DFT results

Formula & Symmetry & Case & Method & Remark & ΔE$_{f}$ [eV] \\
\hline
NaLiTaNbO$_{6}$ & R3 & point defect V$_{Ta}$ (q = 0), 40-atom supercell, referenced to the pure elements & PBEsol & - & 17.28 \\
TiZrCN & R3m & neutral Ti vacancy, 28-atom cell, from the pure elements & LDA & doubtful: it includes the strain energy of another functional's geometry & 6.55 \\